Simulation summary

VZn2Ga (P4/mmm) was studied in BLYP, where its formation energy equals -0.15 eV per atom. Li2BaCaSb2 (P-3m1) was studied in r2SCAN+SOC, where its formation energy equals -1.14 eV per atom. Sc3NbN4 (Cmmm) was studied in SevenNet-0 (machine-learned potential), where its formation energy equals -1.78 eV per atom. Within MACE-MPA-0 (machine-learned potential), Ti2FeIr2PtAl2 (P-4m2) is found to have a formation energy of -0.87 eV per atom. Within r2SCAN+D3(BJ), GeSe2O8 (C2/m) is found to have a formation energy of -0.76 eV per atom. SnWSe2Te2 (P3m1) was studied in LDA (remark: doubtful: it includes the strain energy of another functional's geometry), where its formation energy equals -0.12 eV per atom. Within PET-MAD-S 1.6 (machine-learned potential), ordered Mg0.25Cd0.75S0.5Se0.5 (R3m) is found to have a formation energy of -0.91 eV per atom. ordered BeZnTe0.5Se1.5 (C2) was studied in PBEsol, where its formation energy equals -0.62 eV per atom. Within SevenNet-l3i5 (machine-learned potential), ordered CaSn0.5Ge0.5Se2 (P2/m) is found to have a formation energy of -1.09 eV per atom. Within PET-OMat-S (machine-learned potential), Zr2Pt2GaP (I-42d) is found to have a formation energy of -0.97 eV per atom. Within r2SCAN, Sr2Pb3GeSb3As (Cm) is found to have a formation energy of -0.54 eV per atom. ScSb2Se3SBr (Cm) was studied in r2SCAN, where its formation energy equals -0.93 eV per atom. Within r2SCAN+rVV10, ordered Sn0.5Si0.125Ge0.375 (R3m) is found to have a formation energy of 0.11 eV per atom. ordered Zn0.75Hg0.25S0.25Se0.25Te0.5 (Cm) was studied in AM05, where its formation energy equals -0.43 eV per atom. Within r2SCAN+rVV10, TiCu5 (Cmmm) is found to have a formation energy of 0.01 eV per atom. Within PET-MAD-S 1.6 (machine-learned potential), ZnCd2Al2S6 (P1) is found to have a formation energy of -1.05 eV per atom. Within RPA@r2SCAN, YRhC2 (Amm2) is found to have a formation energy of -0.41 eV per atom. Within PET-OMat-S (machine-learned potential), Pd2NiRu5 (I4/mmm) is found to have a formation energy of 0.21 eV per atom. Sc2ZnHfO6 (R3) was studied in HSE06, where its formation energy equals -3.26 eV per atom. Within rSCAN, VGe (P2_13) (remark: doubtful: it includes the strain energy of another functional's geometry) is found to have a formation energy of -0.27 eV per atom. Within PET-OMAD-S (machine-learned potential), IrRh2Te3S6 (C2/m) is found to have a formation energy of -0.32 eV per atom. Hf6NiGa2 (P-62m) was studied in r2SCAN, where its formation energy equals -0.42 eV per atom. NbCoPd (Imm2) was studied in RPA@r2SCAN, where its formation energy equals -0.16 eV per atom. Within PET-MAD-S 1.6 (machine-learned potential), CsY2TlSe4 (P-6m2) is found to have a formation energy of -1.84 eV per atom. Within PET-OMAD-S+D3(BJ) (machine-learned potential), Zn5S4Te (Imm2) is found to have a formation energy of -0.73 eV per atom. ordered BaMg1.5Zn0.5 (R-3m) was studied in LDA, where its formation energy equals -0.09 eV per atom. CdSnN2 (I-42d) was studied in r2SCAN, where its formation energy equals 0.12 eV per atom. Ba2TcH7 (Cm) was studied in r2SCAN, where its formation energy equals -0.52 eV per atom. MgLu3C (Pm-3m) was studied in r2SCAN, where its formation energy equals -0.34 eV per atom. Within SevenNet-l3i5 (machine-learned potential), CoMo3 (Immm) is found to have a formation energy of 0.12 eV per atom. ScAsSSe3 (P1) was studied in AM05, where its formation energy equals -0.56 eV per atom. Ga3AlAs4 (Amm2) was studied in mBEEF, where its formation energy equals -0.48 eV per atom.